Computed values

evGW0@PBEsol run on Ba2NH (space group P-3m1) finished: calculated smallest direct gap = 2.492 eV